Task: estimate the hybrid DFT (HSE06) result for a Ge dangling bond (backed by two O and one Ge) with B in place of the Ge near the interface of GeO2 on Ge(001) (model 2) (1.2 Å into the amorphous GeO2 from interface 1) (remark: one site in one model; shallow levels aren't counted).
Answer: stable charge across the gap of Ge 0.00 e